DFT results

Task: estimate the r2SCAN meta-GGA result for Pb2Sn4TeSe5 in C2 (remark: doubtful: the cells may differ in a second way, such as a distortion that only some of them made, so their differences needn't come from the stated change).
Answer: energy of mixing from PbSn2Te3 and PbSn2Se3 in the Immm structure 5.247 meV/atom

Task: estimate the r2SCAN meta-GGA result for PbSn2Te2Se in C2 (remark: doubtful: the cells may differ in a second way, such as a distortion that only some of them made, so their differences needn't come from the stated change).
Answer: energy of mixing from PbSn2Te3 and PbSn2Se3 in the Immm structure 8.005 meV/atom